Calculated properties

1. ordered PtS₀.₅Se₁.₂₅Te₀.₂₅ (space group P3m1, no. 156), +1.5% biaxial strain in the (0001) plane: r2SCAN+D3(BJ) lowest Γ-point phonon frequency excluding acoustic modes (imaginary reported as negative) 23.42 cm⁻¹
2. NbScS₄ (space group P2/c, no. 13): r²SCAN lowest Γ-point phonon frequency excluding acoustic modes (imaginary reported as negative) 57.55 cm⁻¹